Computed values

## zinc-blende Sn$_{0.5}$Ge$_{0.5}$
GFN1-xTB (tight binding) results
energy per atom referenced to the P2/c structure: 123.4 meV per atom